rock-salt LiCl in Fm-3m by PBE+SOC → calculated band gap 6.21 eV; vs experiment: band gap = 9.4 eV (NaCl structure)